* Pd₂PtSc₂Zr (space group Immm, #71): BEEF-vdW (remark: doubtful: the cell and its end members may not have kept one structure) energy of mixing from Sc2ZrPt3 and Sc2ZrPd3 in the Immm structure 11.52 meV/atom